Calculated properties

According to r2SCAN meta-GGA, W segregant at the O-terminated Rh(111)/SiO2(0001) coincidence interface (SiO2 as α-quartz) (one solute atom per 0.81 nm², matched at 13:4 surface cells, rotated by 13.9°, SiO2 strained by -1.5% and -1.5%) (remark: not checked against measurements; an idealized interface, with no sites tried inside the SiO2; the host has moments that may be an artifact; the fracture surfaces are metastable; the bare oxygen-rich face may have a lower form) has a solute free-surface segregation energy, Rh fracture surface vs bulk Rh substitutional site (negative if favourable) of -0.09 eV.

At the r2SCAN meta-GGA level, Ni at the coincidence interface of Rh(111) with β-Si3N4(0001) (one solute atom per 1.56 nm², matched at 25:3 surface cells, rotated by 30°, Si3N4 strained by 2% and 2%) (remark: not checked against measurements; an idealized interface, with no sites tried inside the Si3N4; the host has moments that may be an artifact) shows a solute free-surface segregation energy, Rh fracture surface vs bulk Rh substitutional site (negative if favourable) of -0.25 eV.

According to r2SCAN meta-GGA, Zn at the Σ5 (310)[001] symmetric tilt grain boundary in fcc Rh (one solute atom per 0.91 nm²) (remark: not checked against measurements) has a free surface segregation energy E_seg (bulk Rh substitutional reference, most stable site on either fracture surface, exothermic negative) of -0.92 eV.

At the r2SCAN meta-GGA level, F-segregated Rh(111)/wz-AlN(000-1) coincidence interface, N-terminated (one solute atom per 0.75 nm², matched at 4:3 surface cells, rotated by 30°, AlN strained by -0.1% and -0.1%) (remark: not checked against measurements; an idealized interface, with no sites tried inside the AlN; a lower, rearranged form isn't counted; a lower, rearranged form on a fracture surface isn't counted) shows a solute free-surface segregation energy, Rh fracture surface vs bulk Rh substitutional site (negative if favourable) of -3.71 eV.

At the r2SCAN meta-GGA level, Cl at the coincidence interface of Rh(111) with Ti(0001) (one solute atom per 1.00 nm², matched at 16:13 surface cells, rotated by 13.9°, Ti strained by 1.6% and 1.6%) (remark: not checked against measurements; an idealized interface, with no sites tried inside the Ti; a lower, rearranged form isn't counted; the conductor would break within itself first) shows an impurity segregation energy at the cleaved Ti surface with respect to a substitutional site in the Rh bulk (negative values favour segregation) of -6.55 eV.

According to r2SCAN meta-GGA, F-segregated Rh(111)/TiN(001) coincidence interface (one solute atom per 1.00 nm², matched at 16:11 surface cells, rotated by 4.3°, TiN strained by 2.4% and -0.8%) (remark: not checked against measurements; an idealized interface, with no sites tried inside the TiN; the host has moments that may be an artifact) has a surface segregation energy E_seg^surf relative to substitution in bulk Rh, solute on the TiN fracture surface (negative if bound) of -5.44 eV.

At the r2SCAN meta-GGA level, Cu solute at the Rh(111)∥bcc-Ta(110) CSL interface (one solute atom per 0.75 nm², matched at 6:5 surface cells, rotated by 19.5°, Ta strained by -0.4% and -2.4%) (remark: not checked against measurements; an idealized interface, with no sites tried inside the Ta; the host has moments that may be an artifact; the conductor would break within itself first) shows an impurity segregation energy at the cleaved Ta surface with respect to a substitutional site in the Rh bulk (negative values favour segregation) of -0.31 eV.

At the r2SCAN meta-GGA level, Si at the coincidence interface of Rh(111) with N-terminated WC-type TaN(0001) (one solute atom per 1.00 nm², matched at 16:13 surface cells, rotated by 13.9°, TaN strained by 1.5% and 1.5%) (remark: not checked against measurements; an idealized interface, with no sites tried inside the TaN; the host has moments that may be an artifact; the fracture surfaces are metastable) shows a surface segregation energy E_seg^surf relative to substitution in bulk Rh, solute on the TaN fracture surface (negative if bound) of -0.14 eV.

According to r²SCAN+rVV10, fluorine at the coincidence interface joining Rh(111) to a graphene bilayer (one solute atom per 0.81 nm², matched at 13:16 surface cells, rotated by 13.9°, graphene strained by -1.6% and -1.6%) (remark: not checked against measurements; an idealized interface, with no sites tried inside the graphene; the host has moments that may be an artifact) has a free-surface segregation energy from a substitutional site in bulk Rh (negative if bound) (solute on the graphene fracture surface) of -1.82 eV.